DFT results

Compound  Space group  Method  Volume per atom [A^3/atom]
tetragonal SnHfO4  P4/mmm  PET-OMat-S (machine-learned potential)  11.1